Computed values

PET-MAD-S 1.6 (machine-learned potential) run on trigonal ordered MgS0.5Se0.25Te0.25 (11-20) in No. 156, thickness t = 4.2 Å finished: surface energy per unit area = 0.40 J m-2
MACE-MPA-0 (machine-learned potential) run on orthorhombic PtIrGeSi (100) in No. 31, thickness t = 7.2 Å finished: surface energy per unit area = 1.47 J m-2
SevenNet-l3i5 (machine-learned potential) run on rhombohedral ordered AlP0.5As0.5 (11-20) in No. 160, thickness t = 11.9 Å finished: surface energy per unit area = 0.75 J m-2
PBE run on trigonal AlIn2AsSb2 (11-20) in No. 156, thickness t = 6.6 Å (remark: doubtful: it includes the strain energy of another functional's geometry) finished: surface energy per unit area = 0.38 J m-2
PET-OMAD-S (machine-learned potential) run on orthorhombic MgGeN2 in Pna21, (010) surface, 6.6 Å film finished: surface energy per unit area = 1.75 J m-2
EAM (force field) run on orthorhombic Ag2Mg (001) in No. 71, thickness t = 13.3 Å finished: surface energy per unit area = 1.12 J m-2
PET-MAD-S 1.6 (machine-learned potential) run on orthorhombic NbScB2 (100) in No. 31, thickness t = 4.7 Å finished: surface energy per unit area = 2.85 J m-2
PET-OMat-S (machine-learned potential) run on orthorhombic Al2CuIr (110) in No. 67, thickness t = 8.7 Å finished: surface energy per unit area = 1.53 J m-2
PBEsol run on trigonal ordered Hg0.5Zn0.5Se0.5Te0.5 (11-20) in No. 156, thickness t = 4.3 Å finished: surface energy per unit area = 0.20 J m-2
SevenNet-l3i5 (machine-learned potential) run on cassiterite (SnO2), (001) facet, thickness t = 6.4 Å finished: surface energy per unit area = 1.61 J m-2
PBE run on orthorhombic MnCoAs2 (100) in No. 31, thickness t = 6.9 Å finished: surface energy per unit area = 1.09 J m-2
PET-OMat-S (machine-learned potential) run on tetragonal NbN (110) in No. 109, thickness t = 5.1 Å finished: surface energy per unit area = 2.54 J m-2
PET-OMAD-S (machine-learned potential) run on B2 AuY (110), thickness t = 5.1 Å finished: surface energy per unit area = 0.91 J m-2
MEAM (force field) run on L12 PdCu3 in Pm-3m, (111) surface, 8.4 Å film finished: surface energy per unit area = 1.29 J m-2
PET-MAD-S 1.6 (machine-learned potential) run on Pt2GeSi in Pmma, (100) surface, 9.8 Å film finished: surface energy per unit area = 0.61 J m-2
PET-OMat-S (machine-learned potential) run on GaSb in Pa-3, (001) surface, 7.5 Å film finished: surface energy per unit area = 0.32 J m-2
PET-OMat-S (machine-learned potential) run on monoclinic ordered Hf0.5Zr0.5O2 (100) in No. 4, thickness t = 15.1 Å finished: surface energy per unit area = 1.68 J m-2
PET-OMAD-S (machine-learned potential) run on tetragonal MoGeSi (110) in No. 107, thickness t = 11.6 Å finished: surface energy per unit area = 1.86 J m-2
PET-OMat-S (machine-learned potential) run on trigonal ordered Sc0.5Ga0.5N (11-20) in No. 156, thickness t = 6.7 Å finished: surface energy per unit area = 1.31 J m-2
LDA run on alpha-Ti (0001) in No. 194, thickness t = 20.4 Å finished: surface energy per unit area = 2.23 J m-2; vs experiment: Ti (P63/mmc): mean surface energy = 1.7 J/m²
PBEsol run on rhombohedral MnCdSeTe (11-20) in No. 160, thickness t = 8.7 Å (remark: not the ground state) finished: surface energy per unit area = 0.30 J m-2
rigid-ion Morse (force field) run on orthorhombic TiCaO3 (001), thickness t = 5.3 Å (remark: doubtful) finished: surface energy per unit area = 1.51 J m-2
r2SCAN run on 2H-AlN (10-10), thickness t = 13.5 Å finished: surface energy per unit area = 2.44 J m-2
PET-MAD-S 1.6+D3(BJ) (machine-learned potential) run on monoclinic ordered Sc0.6In0.2Al0.2N (010) in No. 8, thickness t = 8.9 Å finished: surface energy per unit area = 1.55 J m-2